At the HSE06 hybrid DFT level, orthorhombic NiLuO₃ (+4.5% shear deformation between [010] and [100]) shows a net magnetic moment μ of 0.2 μB/atom.